hexagonal Al6ZrSc2 (P6/mmm) by r2SCAN+rVV10 → calculated band gap 0.00 eV